## BaHfS3 (Pnma)
r²SCAN results
remark: doubtful
hole effective mass (harmonic mean over directions): 0.413 m_0

## CsCl-type AuCs (110), 9.3 Å film
PET-OMAD-S (machine-learned potential) results
E$_{surf}$: 0.17 J/m2